DFT results

At the r²SCAN+rVV10//rev-vdW-DF2 level, the elementary step SiHCl3* → SiHCl2* + Cl* on the EtCp-precovered (3.4 per nm²) Si-terminated CoSi2(111) surface (lateral cell area: 1.49 nm²) (remark: not checked against measurements; the layer rearranges into a lower form than its reference; the layer has a lower arrangement that the search missed) shows a reaction energy (each species adsorbed separately) of -0.22 eV.
At the r²SCAN on r²SCAN+rVV10 geometries level, a surface Ru atom (bonded to H, O and 9 Ru, and to O of the adsorbate; 1.1 Å below the adsorbate-free surface's top heavy atom) beside the adsorbed product of the step MeOH → OMe* + H* (MeOH dissociates at a bond to H) on Ru(0001) with a quarter monolayer of atomic oxygen adsorbed at hcp hollows in a (2×2) arrangement (areal coverage of 0.99 per square nanometer) (remark: the product may have lower forms) shows a Bader charge of Ru (ground state) of 0.44 e and a Bader charge of Ru (with the core hole, counting its charge) of 0.10 e.
According to DFT (PBEsol), the band of the symmetric Si-C stretch of CH3 bonded to Si (mixed with the symmetric Si-O stretch of O bonded to two Si; one mode per cell) at the reacting site before the step O-SiMe3* + ZnEt2 → O-ZnEt* + SiMe3Et (earlier: SiMe3(NMe2) binds at O-H and loses NMe2 as HNMe2) on (101)-oriented alpha-cristobalite SiO2 with 4.9 Q3 Si-OH surface sites per nm² (A_cell = 1.6 nm²) has a mean length of the stretching bonds of 1.864 Å.
According to HSE06 on r²SCAN+rVV10 geometries, a free-standing (100) film of 8 cation layers cut from tetragonal (P42/nmc) HfO2 (indexed on a 3.6 × 3.6 × 5.2 Å cell, with 1 × (O replaced by NH) on each face per 37 Å² cell) (remark: not checked against measurements; it may have no barrier to the lower form; rough, as the bare film leaves this phase; only metastable) has an energy change from the bare film (per O replaced by NH, taking up NH3 and giving off H2O, negative if favorable) of 1.728 eV.
At the BEEF-vdW on rescaled rev-vdW-DF2 geometries level, inward diffusion of S at the Si-terminated MnP-type RhSi(011) surface (axes b < a < c, 1.3 S atoms/nm², from its most stable site up to 2.15 Å deep to that 2.15 to 4.3 Å deep) (remark: not checked against measurements; metastable, as a structure with a displaced host atom lies over 1 eV lower; a whole plane shifted sideways, so it may depend on the slab's size; a lower route may have been missed; the saddle leads to a state with a displaced host atom; not the effective barrier, as the route passes a lower minimum that would trap the atom) shows an energy of the saddle point relative to the starting site (without zero-point energy) of 1.77 eV.
At the DFT (r2SCAN) level, an H on metal at an O vacancy holding one H (charge +1) in In-Ga-Zn oxide (amorphous, 1:1:2 metal atomic ratio) (remark: such values missed their lab check, which had only other elements; a learned potential made the glass; some sites include a lasting rearrangement of the glass) shows a size of the quadrupole coupling C_Q of ²H (mean over the 4 sites where it's bonded to 2 Zn) of 0.049 MHz.
At the r²SCAN with HSE06 band edges level, gold replacing magnesium (Au_Mg) in ZnMgO2 [Pmc2_1, #26] (atomically ordered alloy) (remark: this method missed its lab check) shows a highest stable charge of 2 e and a lowest stable charge of -1 e.
According to HISS, V_O near the GeO2/Ge(111) interface (3.0 Å deep in the a-GeO2 layer measured from interface 1, bonded to 2 Ge) (remark: one site in one model; a metastable level in HSE06; not converged with the cell's size; the same calculation in HSE06 missed its lab check) has a transition level above valence band of Ge (+2/+1) of 0.22 eV.
According to RPBE//r²SCAN+rVV10, the reaction Ge-H* + SiH2(NEt2)2 → Ge-NEt2* + SiH3(NEt2) (ligand's swap with surface hydrogen) on H-passivated Ge(100)-(2×1), each dimer atom bonded to one H (lateral cell area of 1.28 nm²) (remark: not checked against measurements) has an adsorption energy before reaction (negative if bound) of 0.50 eV, a reaction energy (from the separated reactants to the separated products) of 1.05 eV, a reaction energy (from the separated reactants to the adsorbed products, before desorption) of 1.40 eV and a desorption energy of the gaseous product of -0.36 eV.
At the HSE06-D3(BJ)//r²SCAN+rVV10 level, the reaction SiH2Cl* → SiH2* + Cl* (decomposition of an adsorbed fragment; the group's Cl moves to a surface Si atom that is three or more bonds from its site, and its Si atom bonds to a surface Si atom that is two bonds from its site) at the two atoms of one dimer (Si-SiH2Cl and Si-Cl) on otherwise clean Si(001)-2x1 strained in plane by +1.5% (lateral cell area of 2.44 nm²) (remark: r2SCAN+rVV10 missed its lab check on barriers; a state with two lone dangling bonds may have a lower, spin-polarized form; the reference surface relaxed to a lower form) shows an activation barrier of 0.69 eV and a reverse barrier of 1.18 eV.
At the harmonic transition-state theory on rev-vdW-DF2 level, SiH2Cl2* dissociation to SiHCl2* and H* on CH3CH(CH3)O-precovered (4.4 nm⁻²), Si-terminated C54-TiSi2(111) (lateral cell area: 1.36 nm²) (remark: this method missed its lab check on clean surfaces' barriers; the surface itself rearranges; the layer rearranges into a lower form than its reference; an adsorbed state may be short-lived; the layer has a lower arrangement that the search missed; counts from the reactant's rearranged layer; the top may be too high, as its layer is in a higher form than the reactant's; the search may have missed a lower arrangement of the layer; getting through the layer probably has a higher barrier) shows a log10 of the forward rate constant in s⁻¹ (200 °C) of -0.3, a log10 of the forward rate constant in s⁻¹ (300 °C) of 1.7 and a log10 of the forward rate constant in s⁻¹ (400 °C) of 3.1.
At the ωB97X-D3(BJ) level, gaseous Y(vinyl)3⁺ (doublet, rearranged, cation of: trivinylyttrium) shows a zero-point energy of 3.461 eV.
At the DFT (r2SCAN) level, GaN (space group P63mc) doped with 2.7×10²¹ cm⁻³ P (6.25% of the N sublattice) (ordered doping, neutral 3m-symmetry centers, lattice parameters constrained to those of the undoped r2SCAN crystal) (remark: not checked against measurements) shows a mean nearest-neighbor distance of P of 2.157 Å, a shortest nearest-neighbor distance of P of 2.147 Å, a longest nearest-neighbor distance of P of 2.187 Å, a displacement of P from the lattice site of 0.07 Å and a mean nearest-neighbor distance of the replaced atom in the undoped host of 1.948 Å.
At the optB88-vdW//rev-vdW-DF2 level, the reaction SiHCl3* → SiHCl2* + Cl* on Si-terminated IrSi(011) (axes b < a < c) precovered with 7.6 Cl per nm² (lateral cell area: 1.57 nm²) (remark: the same calculation in rev-vdW-DF2 missed its lab check on clean surfaces' barriers; the layer rearranges into a higher form than its reference, and a lower one may exist) shows an activation barrier from the adsorbed reactant of 1.95 eV and an energy of the transition state relative to the gas-phase reactant of 1.49 eV.
At the ωB97X-D3(BJ) level, gaseous GaCl2(hfac) (name: dichloro(hexafluoroacetylacetonato)gallium) shows a Ga-Cl distance (center to ligand) of 2.118 Å, a Ga-O distance (center to ligand) of 1.921 Å, a Cl-Ga-Cl angle of 123 degrees, a Cl-Ga-O angle of 109 degrees and a O-Ga-O angle of 94 degrees.
At the DFT (r2SCAN) level, a Zn atom (with a share of the trapped electrons; neighbours O at 1.94, 2.09 and 2.33 Å; nearest metal Ga at 2.49 Å; 1.63 Å from the defect) at an O vacancy (charge 0; the missing O was bonded to 2 Ga and 1 Zn; nearest metals Zn at 1.6 Å, Ga at 1.7 Å, Ga at 2.3 Å, Ga at 2.8 Å and Zn at 3.7 Å) in amorphous In-Ga-Zn oxide (In:Ga:Zn = 1:2:1) (remark: a learned potential made the glass) shows a gain of s electrons in the atom's sphere (relative to the same atom without the defect) of 0.04.